Computed values

melt-quenched amorphous Zn-Sn-O (cation ratio Zn:Sn = 59:41) was studied in r²SCAN (remark: a learned potential made the glass), where its ε_s equals 14.648.
melt-quenched amorphous SiBOx (Si:B = 56:44) was studied in r²SCAN (remark: a learned potential made the glass), where its ε_s equals 3.721.
melt-quenched amorphous Ge–As–Se (30 at.% Ge, 31 at.% As and 39 at.% Se) was studied in r²SCAN (remark: a learned potential made the glass), where its ε_s equals 12.948.
Within r²SCAN, melt-quenched amorphous Ge–As–Se (6 at.% Ge, 19 at.% As and 75 at.% Se) (remark: a learned potential made the glass) is found to have an ε_s of 9.940.
Within r²SCAN, melt-quenched amorphous B-Ba-Y-O-N (cation ratio B:Ba:Y = 66:24:10, N/(N+O) = 0.43) (remark: a learned potential made the glass) is found to have an ε_s of 9.990.
amorphous Hf52Ti48 oxide was studied in r²SCAN (remark: a learned potential made the glass), where its ε_s equals 25.956.
amorphous Hf81Si19 oxynitride with 28% N was studied in r²SCAN (remark: a learned potential made the glass), where its ε_s equals 19.143.
amorphous Ti39Al37Hf24 oxide was studied in r²SCAN (remark: a learned potential made the glass), where its ε_s equals 17.000.
melt-quenched amorphous Si-B-O-N (cation ratio Si:B = 52:48, N/(N+O) = 0.06) was studied in r²SCAN (remark: a learned potential made the glass), where its ε_s equals 3.798.
Within r²SCAN, melt-quenched amorphous AlHfLaOx (Al:Hf:La = 67:27:6) (remark: a learned potential made the glass) is found to have an ε_s of 12.574.
Within r2SCAN+rVV10, melt-quenched amorphous Sb–S (24 at.% Sb and 76 at.% S) (remark: a learned potential made the glass) is found to have an ε(0) of 16.3.
Within r²SCAN, amorphous Hf55Ta34Y11 oxide (remark: a learned potential made the glass) is found to have an ε_s of 19.225.
melt-quenched amorphous Sb–Te–Se (23 at.% Sb, 39 at.% Te and 38 at.% Se) was studied in r2SCAN+rVV10 (remark: a learned potential made the glass), where its ε(0) equals 42.3.
Within r²SCAN, melt-quenched amorphous Si-Ca-O-N (cation ratio Si:Ca = 66:34, N/(N+O) = 0.33) (remark: a learned potential made the glass) is found to have an ε_s of 8.692.
Within r²SCAN, melt-quenched amorphous SiAlZnBaOx (Si:Al:Zn:Ba = 45:23:21:11) (remark: a learned potential made the glass) is found to have an ε_s of 7.413.
amorphous Si83Zr17 oxynitride with 75% N was studied in r²SCAN (remark: a learned potential made the glass), where its ε_s equals 10.353.
Within r²SCAN, melt-quenched amorphous aluminum yttrium oxide (Al0.65Y0.35O1.5) (remark: a learned potential made the glass) is found to have an ε_s of 12.131.
melt-quenched amorphous InGaZnZrOx (In:Ga:Zn:Zr = 58:26:11:5) was studied in r²SCAN (remark: a learned potential made the glass), where its ε_s equals 15.049.
Within r²SCAN, melt-quenched amorphous ZrTaNbTiOx (Zr:Ta:Nb:Ti = 55:31:7:7) (remark: a learned potential made the glass) is found to have an ε_s of 21.246.
Within r²SCAN, melt-quenched amorphous AlNbOx (Al:Nb = 62:38) (remark: a learned potential made the glass) is found to have an ε_s of 13.328.
amorphous Si79Mg21 oxide was studied in r²SCAN (remark: a learned potential made the glass), where its ε_s equals 4.928.
Within r²SCAN, melt-quenched amorphous MgSnInSiOx (Mg:Sn:In:Si = 30:28:23:19) (remark: a learned potential made the glass) is found to have an ε_s of 12.338.
Within r²SCAN, melt-quenched amorphous InSnZnWOx (In:Sn:Zn:W = 44:29:21:6) (remark: a learned potential made the glass) is found to have an ε_s of 16.648.
Within r²SCAN, melt-quenched amorphous Si-Al-O-N (cation ratio Si:Al = 51:49, N/(N+O) = 0.06) (remark: a learned potential made the glass) is found to have an ε_s of 5.706.
melt-quenched amorphous HfTiAlOx (Hf:Ti:Al = 40:38:22) was studied in r²SCAN (remark: a learned potential made the glass), where its ε_s equals 19.047.
melt-quenched amorphous TiScOx (Ti:Sc = 61:39) was studied in r²SCAN (remark: a learned potential made the glass), where its ε_s equals 26.823.
Within r²SCAN, melt-quenched amorphous InZnSnSiOx (In:Zn:Sn:Si = 31:27:23:19) (remark: a learned potential made the glass) is found to have an ε_s of 11.961.
Within r²SCAN, melt-quenched amorphous BZnSiOx (B:Zn:Si = 39:39:22) (remark: a learned potential made the glass) is found to have an ε_s of 6.756.
melt-quenched amorphous SiCaPBOx (Si:Ca:P:B = 52:29:11:8) was studied in r²SCAN (remark: a learned potential made the glass), where its ε_s equals 6.700.
melt-quenched amorphous TiAlGeOx (Ti:Al:Ge = 56:30:14) was studied in r²SCAN (remark: a learned potential made the glass), where its ε_s equals 20.015.
melt-quenched amorphous SiAlZnOx (Si:Al:Zn = 60:29:11) was studied in r²SCAN (remark: a learned potential made the glass), where its ε_s equals 5.590.
Within r²SCAN, melt-quenched amorphous As–Se (21 at.% As and 79 at.% Se) (remark: a learned potential made the glass) is found to have an ε_s of 8.811.